r²SCAN run on rhombohedral BiAlO₃ finished: shear modulus = 72 GPa, Young's modulus of elasticity = 182 GPa